DFT results

| compound | case | method | remark | result |
|---|---|---|---|---|
| hydroxylated monoclinic HfO₂(1̄11) surface (2.3 terminal OH/nm², 2.3 bridging OH/nm²) | C atom (bonded to H, 2 C and Ru; one of 5 alike) of intact adsorbed (2,4-dimethylpentadienyl)(ethylcyclopentadienyl)ruthenium, at a coverage of 0.76/nm² | PBEsol ΔSCF on r2SCAN+rVV10 geometries | its lab check passed, but had no case like this | binding energy Eb of the carbon 1s level with respect to the vacuum level of the surface without adsorbates (calibrated to one measured line) 289.95 eV |
| Cl/Ge(100)-(2×1) with Cl-Ge-Ge-Cl dimers | etch step (*Ge)2(*GeCl)GeCl + Br2(g) → (*Ge)2GeBrCl + *GeBrCl (Br2 breaking the Ge-Ge dimer bond), simulation cell of 1.28 nm² | HSE06-D3(BJ)//r2SCAN+rVV10 | r2SCAN+rVV10 missed its lab check on barriers; a lower path may exist | activation barrier relative to the adsorbed reactants 0.47 eV; transition-state energy minus the sum of the isolated reactant energies 0.21 eV; reverse barrier 1.18 eV; overall barrier height (largest energy of any state relative to any preceding state) 0.47 eV |
| an In dangling bond (backed by two P and one O) near the interface of Al2O3 on In-terminated InP(001) | 0.4 Å into the InP from interface 2, the lower cation-terminated (001) face of InP against Al2O3, total charge 0, reaction: In• + H2O → In-OH + H | RPBE + transition-state theory with a kT/h prefactor | one path at one site in one model; the released atom ends up bonded, not free; the products have a lower arrangement; not checked against measurements | base-10 logarithm of the reverse rate constant (s⁻¹) including zero-point energy at 125 °C 9.2; base-10 logarithm of the reverse rate constant (s⁻¹) including zero-point energy at 400 °C 10.9 |
| randomly deposited and annealed chlorine on BCC W(110) (surface density 4.4 atoms/nm²) | mean of 2 realizations, slab cross-section 114 Å² | r2SCAN + Boltzmann transport | this method missed its lab check | degree of diffuse electron scattering, 1 - p (0 when purely specular) 0.445; resistivity increase due to surface scattering times film thickness, per surface, for thick films, averaged over the direction of current flow 6.47 μΩ cm nm; (ρ − ρ_bulk)·d per surface of a thick film, current parallel to [001] 7.41 μΩ cm nm; (ρ − ρ_bulk)·d per surface of a thick film, current parallel to [11̄0] 5.53 μΩ cm nm |
| amorphous SiO₂ film surface with an areal OH density of 4.1/nm² | reaction O-H* + AlMe2(OiPr) → O-AlMe2* + iPrOH (AlMe2(OiPr) = isopropoxodimethylaluminium) at a full inhibitor layer of (dimethylamino)trimethylsilane (bound by SiMe3(NMe2) + H* → SiC3H9* + C2H7N; 2.8 per nm²), less one molecule per cell,, 1.45 nm² slab cell, gas phase at 10 Pa | transition-state theory on r2SCAN+rVV10 | not checked against measurements; from a constrained structure, not a true saddle; one patch of a glass that a learned potential made; the slab has a lower form; the true top may be higher; with estimated vibrations | log10 of the net turnover frequency in s⁻¹ at 150 °C, neglecting competing reactions 4.4; log10 of the net turnover frequency in s⁻¹ at 250 °C, neglecting competing reactions 4.0; log10 of the net turnover frequency in s⁻¹ at 350 °C, neglecting competing reactions 3.2 |
| diamond cubic Si | Ptᵢ | DFT-HSE06 | a lower state may be missing; a further charge may be stable; this method missed its lab check | only stable charge state 0.00 e |
| amorphous form of InGaZnO₄ | O atom (bonded to 2 In, 1 Ga and 1 Zn; to 1 In, 1 Ga and 1 Zn without the defect; 3.64 Å from the defect) at an O vacancy holding one H (charge -1; as H on metal; the missing O was bonded to 1 In, 1 Ga and 2 Zn; nearest metals Ga at 1.7 Å, Zn at 2.0 Å, Zn at 2.4 Å, In at 3.1 Å and Ga at 3.2 Å) | DFT-r2SCAN | not checked against measurements; a learned potential made the glass; it may ionize in a larger cell; metals trap two of the electrons, and in HSE06 such forms are almost never as stable as charge +1; without the cell's charged background, about 0.2 eV higher per unit of positive charge; with the core hole its sign may differ | initial-state contribution to the O 1s binding energy shift from the average over O atoms in the defect-free film -0.32 eV; initial-state contribution to the O 1s binding energy shift, referenced to the same atom with no defect present 0.41 eV |
| wurtzite ZnO with Na on 16.7% of the cation sites and Al on 16.7% of the cation sites | stress-free, one quasi-random Zn32Na8Al8O48 cell | DFT-PBEsol | the same calculation in r2SCAN+rVV10 missed its lab check; the gap is narrow, which makes responses unsure | high-frequency dielectric constant perpendicular to the c axis 4.28; electronic contribution-only relative permittivity ε∞,33, 3 ∥ c 4.37 |